First-principles data

When an ordered monolayer of the sulfonic acid C6H6O3S (R-SO3H → RSO3* + H*, R = phenyl, H* on a surface anion) on bare tetragonal SrTiO3(001), TiO2-ended (molecules packed at 2.2 per nm², 2 to a cell) is calculated with rev-vdW-DF2 (remark: this kind of calculation missed its lab check; such tilts were far too large), the mean chain tilt from the substrate normal is 73 °.
We ran rev-vdW-DF2 on an ordered monolayer of the thiol C10H5F17S (R-SH → RS* + ½ H2, R = 1H,1H,2H,2H-perfluorodecyl) on uncoated θ-TaN(0001) whose outermost layer is Ta (molecules packed at 3.84 per nm², 2 to a cell) (remark: this kind of calculation missed its lab check; such tilts were far too large) and found that its mean chain tilt from the substrate normal is 21 °.
When an ordered monolayer of the aminosilane C12H29NSi (O-H* + R-SiMe2(NMe2) → O-SiMe2R* + HNMe2, R = octyl) on Si(111), with one OH on each top Si atom (molecules packed at 3.13 per nm², 2 to a cell) is calculated with rev-vdW-DF2 (remark: this kind of calculation missed its lab check; such tilts were far too large; includes a rearrangement of the surface), the mean chain tilt from the substrate normal is 39 °.
When an ordered monolayer of the thiol C12H26S (R-SH → RS* + H*, R = dodecyl, H* on a surface anion) on bare α-Al2O3(1-102) (2.74 molecules per nm², 2 per cell) is calculated with rev-vdW-DF2 (remark: this kind of calculation missed its lab check; such tilts were far too large), the mean chain tilt from the substrate normal is 60 °.
We ran rev-vdW-DF2 on an ordered monolayer of the carboxylic acid C7HF5O2 (R-COOH → RCOO* + H*, R = pentafluorophenyl, H* on a surface anion) on bare m-HfO2(001) surface (molecules packed at 2.53 per nm², 2 to a cell) (remark: this kind of calculation missed its lab check; such tilts were far too large; includes a rearrangement of the surface) and found that its mean chain tilt from the substrate normal is 28.5 °.
We ran rev-vdW-DF2 on an ordered monolayer of the alcohol C8H18O (R-OH → RO* + H*, R = octyl, H* on a surface anion) on bare rutile GeO2(110) (4.2 molecules per nm², 3 per cell) (remark: this kind of calculation missed its lab check; sensitive to the slab's thickness; such tilts were far too large; protons moved, so the layer isn't quite the equation's product) and found that its mean chain tilt from the substrate normal is 43.7 °.
When an ordered monolayer of the silanetriol C4H12O3Si (O-H* + R-Si(OH)3 → O-Si(OH)2R* + H2O, R = butyl) on hydroxylated rutile SnO2(110), with 4.7 terminal OH and 4.7 bridging OH per nm² (3.11 molecules per nm², 2 per cell) is calculated with rev-vdW-DF2 (remark: this kind of calculation missed its lab check; sensitive to the slab's thickness; such tilts were far too large; the silanes aren't cross-linked; includes a rearrangement of the surface), the mean chain tilt from the substrate normal is 61.5 °.